In2Al2NPAs2 in Amm2 | DFT-PBEsol | formation energy referenced to the Amm2 phases of Al4NPAs2 and In4NPAs2: -16.53 meV per atom